Simulation summary

* hexagonal La2O3 in P-3m1, Hf on La's site next to Y on La's site, charge 0, spin 1/2, about C1 symmetry, nucleus: La with 7 O at 2.37 to 3.14 Å, with the most spin: DD-PBE0 on HSE06 geometries (remark: the isotropic part lacks core polarization) A_iso(¹³⁹La) 55.3 MHz, lanthanum-139 axial hyperfine parameter b (with A∥ = a + 2b) 8.04 MHz